Simulation summary

We ran TASK on an O vacancy near the interface of HfO2/SiO2 on Si(001) (model 2) (second SiO2/HfO2 interface (3), 0.6 Å into the amorphous SiO2, mixed site with 1 Hf and 1 Si bonds) (remark: one site in one model; one charge is only metastable; the same calculation in HSE06 missed its lab check) and found that its thermodynamic transition level ε(+1/0) relative to the Si valence band maximum is -0.21 eV.
When a Ga atom (with a share of the trapped electrons; neighbours O at 1.89, 1.93 and 1.96 Å; nearest metal In at 2.77 Å; 1.69 Å from the defect) at an O vacancy with one H 3.2 Å away (charge -1; as H on metal; the missing O was bonded to 3 In and 1 Ga; the metals nearest to the vacant site are Ga at 1.7 Å, In at 1.8 Å, In at 2.5 Å, Ga at 3.6 Å and Ga at 3.7 Å) in amorphous indium-gallium oxide (1:1 In:Ga) is calculated with r²SCAN (remark: not checked against measurements; a learned potential made the glass; metals trap two of the electrons, and in HSE06 such forms are almost never as stable as charge +1; without the cell's charged background, about 0.2 eV higher per unit of positive charge; with the core hole its sign may differ), the initial-state Ga 1s core-level binding energy shift relative to the Ga average in the defect-free film is 0.06 eV and the initial-state contribution to the Ga 1s binding energy shift, referenced to the same atom with no defect present is -0.24 eV.
We ran RPBE//r2SCAN+rVV10 on the reaction Ga(C2H5)2* → GaC2H5* + H* + C2H4(g) (β-hydride elimination; the group's β H atom goes to a surface In atom that is bonded to its site) at two bonded surface atoms (In-H and P-Ga(C2H5)2) on InP (110) surface, otherwise clean (surface supercell of 1.47 nm²) (remark: not checked against measurements) and found that its forward barrier from the beginning of the reaction path is 1.75 eV, its Ea,rev (from adsorbed products) is 0.09 eV and its overall energy barrier including desorption (largest rise from any state to a later one) is 1.75 eV.
When a 4-layer GaSe stack with AbbA BaaB AccA CaaC stacking (stacking listed bottom to top, anions in uppercase) is calculated with HSE06 on r2SCAN+rVV10 geometries (remark: not checked against measurements), the contribution of layer 1 from the bottom to the conduction band minimum is 20 %, the contribution of layer 2 from the bottom to the conduction band minimum is 32 %, the contribution of layer 3 from the bottom to the conduction band minimum is 30 % and the contribution of layer 4 from the bottom to the conduction band minimum is 18 %.
We ran r²SCAN on Nb-site Ga (Ga_Nb) in niobium disilicide [#180] (chemical-potential range limited by precipitation of the pure elements or by vacancies forming spontaneously, without other compounds as competing phases) (remark: not checked against measurements) and found that its dissolution energy of Ga from bulk Ga (Nb-rich) is 4.48 eV and its dissolution energy of Ga from bulk Ga (Si-rich) is 2.88 eV.
When interstitial Ca in amorphous LaAlO3 (net charge +2, mean of the cells) is calculated with r²SCAN (remark: a learned potential made the glass), the Bader atomic charge of Ca at the migration starting point is 1.60 e, the net spin moment at the start of migration is 0.0 μB, the closest-atom distance from Ca at the starting site for migration is 2.26 Å and the strain energy of the glass in the initial state of migration is 3.29 eV.
We ran LAK on r2SCAN geometries on InAlP2 (space group P-4m2) with 12.5% of the In atoms replaced by Zn (1.4×10²¹ cm⁻³) (neutral dopants arranged periodically in an ordered alloy, fixed undoped r2SCAN cell, without spin-orbit interaction) (remark: the same calculation in HSE06 missed its lab check) and found that its rigid-band optical mass of the undoped host at the same hole density is 0.733 m0 and its unscreened intraband plasma energy ħω_p of the dopant-free host with the Fermi level rigidly shifted to the same hole density is 1.60 eV.
When the elementary step Co(acac)2* + O* → Co(acac)* + CH3C(O)2CHC(CH3)O* (acac = acetylacetonate) on Co(0001) (acac: acetylacetonate) is calculated with harmonic transition-state theory on optB88-vdW//rev-vdW-DF2 (remark: the same calculation in rev-vdW-DF2 missed its lab check on barriers; only an estimate, as no saddle converged), the log10 of the forward rate coefficient in s⁻¹ per surface site at 200 °C, for unit coverages of the reactants is -14.9, the log10 of the forward rate coefficient in s⁻¹ per surface site at 300 °C, for unit coverages of the reactants is -10.1, the log10 of the forward rate coefficient in s⁻¹ per surface site at 400 °C, for unit coverages of the reactants is -6.7 and the log10 of the reverse rate constant in s⁻¹ at 300 °C, per site at unit coverages is -1.1.
We ran RPBE on r2SCAN geometries on Pd-site Ir (Ir_Pd) in palladium silicide [#189] (lowest of the nonequivalent sites, elemental-reference or zero-vacancy-energy bounds for the rich limits, equilibrium with other compounds disregarded) (remark: not checked against measurements) and found that its dissolution energy of Ir from bulk Ir (Pd-rich) is 0.24 eV and its dissolution energy of Ir from bulk Ir (Si-rich) is -0.76 eV.
We ran PBEsol ΔSCF on r2SCAN+rVV10 geometries on a Cl atom (in ClH2OSi; bonded to Si; accepting an H bond from O) of the adsorbed product of the step O-SiHCl2* + H2O → O-SiHCl(OH)* + HCl (earlier: SiHCl3 binds at O-H and loses Cl as HCl) on InGaZnO4 (amorphous, 6.9 surface OH per nm²) (adsorption density 0.86 nm⁻²) (remark: not checked against measurements; one small patch, and a learned potential made the glass; the surface is metastable, as it has a lower form; the product may have lower forms) and found that its EB(Cl 2p3/2) − EB(Cl 2p3/2, Cl bonded to Si in SiHCl3 gas) is -2.28 eV.
We ran ωB97X-D3(BJ) on gaseous CoCp(C4H6)⁺ (doublet, cation of: (butadiene)(cyclopentadienyl)cobalt) and found that its stockholder (Hirshfeld) charge on Co is 0.22 e, its sum of Hirshfeld atomic charges over the C5H5 ligand is 0.34 e, its Hirshfeld charge on the butadiene ligand is 0.44 e, its Hirshfeld spin population on the Co atom is 0.95, its total Hirshfeld spin population of the C5H5 fragment is 0.01 and its Hirshfeld spin population on the butadiene ligand is 0.03.
When randomly placed F atoms on Ru sites in ruthenium aluminide [#221] (concentration 12% on the ruthenium sublattice, 6.1 per 100 sites overall, frozen ions, orientationally averaged) is calculated with LDA + Kubo-Greenwood on PBEsol geometries (remark: many defects may have changed form on relaxing; not fully relaxed), the residual electrical resistivity is 75.8 μΩ-cm and the residual resistivity per unit defect concentration is 12 μΩ cm per % of sites.
When an added Cl atom (bonded to 1 Si at 2.03 Å; 5.5 Å into the amorphous SiO2 from the interface) at an O dangling bond (backed by one Si) with Cl in place of the O (charge 0; 5.5 Å into the amorphous SiO2 from the interface) in a stack of structural model 3 of SiO2 on (001)-oriented Si is calculated with r2SCAN ΔSCF on HSE06 geometries (remark: atoms' shifts narrowly missed their lab check; one small model of the interface), the Cl 2p3/2 BE (vs. Si VBM, calibrated to one measured peak) is 199.82 eV.
We ran RPBE//rev-vdW-DF2 on HCHO on Rh(111) in the presence of preadsorbed acac (1.9 ligands/nm²) (1.57 nm² cell, acac: acetylacetonate) (remark: the same calculation in rev-vdW-DF2 missed its lab check on clean surfaces; the clean surface's cell may differ in width) and found that its shift in adsorption energy vs. the clean surface (positive if weaker) is 0.13 eV.
When H in an interstitial position adjacent to Al-site Zr (H_i–Zr_Al) in sapphire (alumina) (charge +1, spin 1/2, about C1 symmetry, nucleus: Zr with 1 H at 1.93 Å and 6 O at 1.99 to 2.14 Å, part of the defect, 1.93 Å from the atom with the most spin) is calculated with DD-PBE0 on HSE06 geometries (remark: this charge is never the stable one; the isotropic part is numerically unsure by about 3 MHz; the isotropic part lacks core polarization), the isotropic hyperfine parameter a for zirconium-91 is -59.7 MHz.
We ran HSE06 on r2SCAN geometries on a Zn atom (with a share of the trapped electrons; neighbours O at 2.01, 2.08 and 2.25 Å; nearest metal Zn at 2.52 Å; 2.78 Å from the defect) at interstitial H (charge -1; as a hydroxyl; nearest metals Zn at 2.5 Å, Zn at 2.5 Å, Zn at 2.8 Å, Zn at 2.9 Å and Ga at 3.0 Å) in amorphous gallium-zinc oxide (1:5 Ga:Zn) (remark: such values missed their lab check; a learned potential made the glass; metals trap two of the electrons, and in HSE06 such forms are almost never as stable as charge +1; includes a lasting rearrangement of the glass) and found that its ⁶⁷Zn C_Q is -22.6 MHz and its η (EFG) is 0.35.
We ran HSE06 on r2SCAN geometries on an O atom (bonded to 1 Ga and 3 Zn; 2.95 Å from the defect) at an O vacancy holding two H (charge +2; as one H on metal and a hydroxyl; the missing O was bonded to 1 Ga and 3 Zn; nearest metals Ga at 1.7 Å, Zn at 2.3 Å, Zn at 2.8 Å, Zn at 3.0 Å and Zn at 3.4 Å) in amorphous Ga-Zn oxide (Ga:Zn = 1:2) (remark: such values missed their lab check; a learned potential made the glass) and found that its ¹⁷O quadrupole coupling C_Q (eQV_zz/h) is -3.99 MHz.
When a single W atom adsorbed on Cu(110) at a biaxial strain of −3% is calculated with r2SCAN+rVV10, the shortest interatomic distance to Cu at the top of the lowest hopping barrier is 2.42 Å, the saddle-point height over the outermost atom of the clean surface, lowest-energy hopping path is 1.12 Å, the q_Bader(TS), lowest-barrier hop is 0.31 e and the adatom spin moment magnitude (Hirshfeld) at the lowest-barrier hopping saddle point is 2.40 μB.
We ran G0W0 from r2SCAN + r2SCAN relaxation energies on Zr-site Na (Na_Zr) in polar orthorhombic zirconia (remark: the host's gap may be too narrow; the carriers probably lie mostly on the host's atoms; a doubtful quasiparticle; not converged with the cell's size; not checked against measurements) and found that its ε(1+/1−) − Ev is 1.05 eV.
We ran DD-RSH-CAM on La-site Ir (Ir_La) in A-type lanthanum oxide (remark: this charge state isn't settled) and found that its nearest-neighbour Ir–O distance, charge state -1 is 1.97 Å, its displacement of Ir from the lattice site in charge state -1 is 1.19 Å, its nearest-neighbour Ir–O distance, charge state -2 is 2.06 Å, its displacement of Ir from the lattice site in charge state -2 is 1.27 Å, its nearest-neighbour Ir–O distance, charge state -4 is 2.04 Å and its displacement of Ir from the lattice site in charge state -4 is 1.33 Å.
When a C atom (in C9H21O3Ti; bonded to 3 H and C; one of 6 alike) of the adsorbed product of the step O-H* + Ti(OiPr)4 → O-Ti(OiPr)3* + iPrOH on hydroxylated monoclinic HfO2(001) surface (7.6 bridging OH/nm²) (adsorption density 0.95 nm⁻²) is calculated with r2SCAN+rVV10 (remark: the product may have lower forms), the bond length d(C-H) is 1.09 Å, the C–C bond length is 1.52 Å and the height above the topmost non-hydrogen atom of the adsorbate-free surface is 2.5 Å.
We ran HSE06 on r2SCAN geometries on Sb-doped MgZnO2 (Pmc2₁), 6.25% Sb_Zn, 1.3×10²¹ cm⁻³ (ordered-alloy crystal, periodically repeated neutral dopant, fixed undoped r2SCAN cell, mirror-only (m) site, no spin–orbit coupling) (remark: not checked against measurements) and found that its calculated bandgap of the undoped material is 3.844 eV.
When the aqueous cleavage of the Si-C bond of Si(OH)3-C6H5 (a cluster model of a low-k film, as made or after a plasma) by acid hydrolysis with H3O⁺ (3 further explicit waters, etchant at 1 mol/L, direct path with no adduct) is calculated with LC-ωPBE-D3(BJ)/SMD//B3LYP-D4 (remark: this method missed its lab check; the change with temperature is unreliable; probably too high, as the hydronium must stay beside the bond), the decadic logarithm of the Eyring–Polanyi rate per bond in s⁻¹ at 80 °C with etchant at 1 mol dm⁻³ is -8.7 and the decadic logarithm of the Eyring–Polanyi rate per bond in s⁻¹ at 160 °C with etchant at 1 mol dm⁻³ is -6.6.
We ran HSE06 on r2SCAN geometries on an O atom (bonded to 3 Ga; 3.83 Å from the defect) at an O vacancy (charge +2; the missing O was bonded to 3 Ga; nearest metals Ga at 2.0 Å, Ga at 2.1 Å, Ga at 2.7 Å, Ga at 2.7 Å and Zn at 3.2 Å) in amorphous gallium-zinc oxide (5:1 Ga:Zn) (remark: such values missed their lab check; a learned potential made the glass) and found that its ¹⁷O quadrupole coupling C_Q (eQV_zz/h) is 4.77 MHz.
When P occupying a lattice site of Si with additional H near the interface between a film of HfO2 and its Si(001) substrate (3.1 Å into the silicon from its upper (001) interface with HfO2 (interface 1)) is calculated with r²SCAN (remark: one site in one model; its depth differs with its charge; not checked against measurements), the energy of passivation with H2 molecules as the source or sink of atoms (EF midway between the Si VBM and CBM, negative if exothermic) is -0.36 eV.
We ran TASK on interstitial C near the interface of amorphous Al2O3 on amorphous InGaZn4O7 (2.0 Å into the amorphous Al2O3 from interface 2, bonded to 1 Al + 2 O at charge +2, bonded to 2 Al + 1 O at charge 0) (remark: one site in one model; a metastable level in HSE06; not converged with the cell's size; the same calculation in HSE06 missed its lab check) and found that its ε(+1/0) − E_VBM, a-InGaZn4O7 is 2.00 eV.
We ran r2SCAN-D4/SMD//B3LYP-D4 on Si–O scission by H2F3⁻(aq) at the Si(OH)2-O linkage of the ring cluster Si(OH)2O(SiH2O)2 representing strained SiO2 (associative pathway, 3 additional explicit waters, etchant concentration 1 mol/L) (remark: this method missed its lab check; the change with temperature is unreliable) and found that its decadic logarithm of the Eyring–Polanyi rate per bond in s⁻¹ at 80 °C with etchant at 1 mol dm⁻³ is 5.2.
When the homogeneous gas reaction in which BH2Br and SiH4 swap ligands to yield BH3 and SiH3Br is calculated with transition-state theory with Eckart tunneling on ωB97M-V//ωB97X-D3(BJ) (remark: not checked against measurements), the common logarithm of the limiting high-pressure reaction probability per collision at 100 °C is -10.8, the common logarithm of the limiting high-pressure reaction probability per collision at 200 °C is -9.3, the common logarithm of the limiting high-pressure reaction probability per collision at 300 °C is -8.3 and the common logarithm of the limiting high-pressure reaction probability per collision at 400 °C is -7.5.
When one Ne atom in amorphous-phase HfAl2O5 is calculated with transition-state theory on rev-vdW-DF2 on r2SCAN+rVV10 geometries (remark: not checked against measurements; a learned potential made the glass; uncertain by an order of magnitude or more; a real film may be far more permeable; in some cells the top is approximate, as no saddle converged, or what the saddle joins is unconfirmed, or the barrier is only a lower bound for its path), the log10 P (P in mol m⁻¹ s⁻¹ Pa⁻¹, dilute gas, 25 °C, median of 5 cells) is -64.5, the log10 P (P in mol m⁻¹ s⁻¹ Pa⁻¹, dilute gas, 200 °C, median of 5 cells) is -45.9 and the log10 P (P in mol m⁻¹ s⁻¹ Pa⁻¹, dilute gas, 400 °C, median of 5 cells) is -36.5.
We ran r2SCAN-D4//ωB97X-D3(BJ) on an intermediate of the gas-phase ligand exchange Ta(N(CH3)2)5 + BH3 → TaH(N(CH3)2)4 + BH2N(CH3)2 (spin singlet, original and newly formed bonds coexisting) (remark: not checked against measurements) and found that its enthalpy change from the free reactants at 298 K is -174.7 kJ/mol.
We ran B3LYP-D4/C-PCM on the second intermediate in the aqueous oxidation of the Si-Si bond of SiH2(OH)-SiH3 (a cluster model of silicon) by H2O2 with F⁻ (3 further explicit waters, etchant at 1 mol/L, its parts already together, multistep oxidation; at this point: adduct) and found that its distance between the central Si and the leaving Si is 2.351 Å.
We ran DD-PBE0 on HSE06 geometries on Y-site Zr adjacent to O-site F (Zr_Y–F_O) in cubic yttrium oxide [#206] (charge -1, spin 1/2, on the Y site with 6 O at a mean 2.28 Å, about C1 symmetry, nucleus: Zr with 5 O at 2.07 to 2.44 Å, part of the defect, 3.94 Å from the atom with the most spin) (remark: hardly checked against measurements for such a metal; the isotropic part is numerically unsure by about 3 MHz; the isotropic part lacks core polarization) and found that its isotropic hyperfine parameter a for zirconium-91 is -0.48 MHz.